{"formula": "orthorhombic BaRh2Ga3", "sg": "Cmcm", "xc": "DFT-r2SCAN", "Ba 5d PDOS at EF (states/eV/Ba atom)": 0.44, "Rh 4d PDOS at EF (states/eV/Rh atom)": 0.42, "Ga 4s PDOS at EF (states/eV/Ga atom)": 0.029, "Ga 4p PDOS at EF (states/eV/Ga atom)": 0.28}